diamond cubic silicon (Fd-3m), Zn-Co pair (Zn_Si–Co_i), charge -1, spin 1, about C3v symmetry, nucleus: Si with 4 Si at 2.34 to 2.37 Å, 4.44 Å from the atom with the most spin, mean of 6 alike; DD-PBE0 on HSE06 geometries (remark: the isotropic part lacks core polarization); isotropic ²⁹Si hyperfine coupling a -6.17 MHz; axial ²⁹Si hyperfine coupling b (A∥ = a + 2b) -0.70 MHz
α-quartz silica (P3_221), Hf-Sn pair (Hf_Si–Sn_Si), charge +1, spin 1/2, about C1 symmetry, nucleus: Si with 4 O at 1.59 to 1.63 Å, 3.71 Å from the atom with the most spin, mean of 2 alike; HSE (remark: the isotropic part lacks core polarization); isotropic ²⁹Si hyperfine coupling a 1.56 MHz; axial ²⁹Si hyperfine coupling b (A∥ = a + 2b) -0.38 MHz
4H-silicon carbide (P6_3mc), O-Si pair (O_C–Si_C), 4H polytype, charge +1, spin 1/2, on the hexagonal site of C and the quasi-cubic site of C, about Cs symmetry, nucleus: Si with 4 Si at 2.15 to 2.20 Å, part of the defect, 3.12 Å from the atom with the most spin; HSE (remark: this charge is never the stable one; the isotropic part lacks core polarization); isotropic ²⁹Si hyperfine coupling a 3.84 MHz; axial ²⁹Si hyperfine coupling b (A∥ = a + 2b) -0.51 MHz
beta-silicon nitride, Pb substituting for Si (Pb_Si), charge -1, spin 1/2, about Cs symmetry, nucleus: Si with 4 N at 1.70 to 1.73 Å, 5.89 Å from the atom with the most spin, mean of 2 alike; r2SCAN on HSE06 geometries (remark: this charge is never the stable one; the isotropic part lacks core polarization); isotropic ²⁹Si hyperfine coupling a -10.6 MHz; axial ²⁹Si hyperfine coupling b (A∥ = a + 2b) -0.51 MHz
zinc-blende Si0.5Ge0.5 (F-43m), vanadium interstitial, an ordered alloy, charge 0, spin 1/2, about C3v symmetry, nucleus: Si with 4 Ge at 2.39 to 2.48 Å and 1 V at 2.43 Å, 2.43 Å from the atom with the most spin, mean of 3 alike; r2SCAN on HSE06 geometries (remark: the ground state is unsure; the isotropic part lacks core polarization); isotropic ²⁹Si hyperfine coupling a 52.5 MHz; axial ²⁹Si hyperfine coupling b (A∥ = a + 2b) 1.34 MHz
hafnon (hafnium silicate), vanadium substituting for Hf, charge 0, spin 1/2, about D2d symmetry, nucleus: Si with 4 O at 1.63 Å, 3.55 Å from the atom with the most spin, mean of 4 alike; HSE (remark: the isotropic part lacks core polarization); isotropic ²⁹Si hyperfine coupling a 1.40 MHz; axial ²⁹Si hyperfine coupling b (A∥ = a + 2b) 0.20 MHz